Simulation summary

Compound	Space group	System	Theory	Remark	Result
(101) YHfCu4 surface	P4/mmm	9.3 Å slab	HSE12s	-	computed band gap 0.00 eV
Ir3Co4Pt	P4mm	-	r2SCAN meta-GGA	-	formation energy 0.06 eV/atom
Zr8Cu2FeNi	P422	-	MACE-MPA-0 (machine-learned potential)	-	shear modulus (Hill average) 23.39 GPa; Young's modulus (Hill average) 65.44 GPa; highest zone-centre vibration of the computed cell 210.8 cm⁻¹; energy of mixing from Zr4CuNi and Zr4CuFe in the I422 structure -4.453 meV/atom; Poisson's ratio (Hill average) 0.399; longitudinal speed of sound in a polycrystal 4.430 km/s
Ag2In2GeO6	C2/m	N substituting for O (4-fold site), 1 in 18	r²SCAN+D3(BJ)	-	computed widest gap near the Fermi level 1.087 eV; computed gap between filled and empty levels 0.000 eV
Mo3SnS6Se2	P3m1	As substituting for S (site 2 of 6), 1 in 18	PET-OMAD-S (machine-learned potential)	doubtful: it includes the strain energy of another functional's geometry	substitution energy 1.46 eV
Rb2PdI6	Fm-3m	(111) surface, 12.8 Å film	BLYP	-	computed band gap 0.31 eV
Ga2GeO	Fdd2	-	r2SCAN meta-GGA	-	lattice constant c 10.61 Å; density 5.558 g/cm³; mean distance to the nearest neighbour 2.161 Å; mean distance from Ge to its 4 nearest neighbours 2.405 Å
(10-11) SrLa2 surface	P-3m1	15.5 Å slab	DFT (PBEsol)	-	density of states within about 0.2 eV of the Fermi level 1.623 states/eV per atom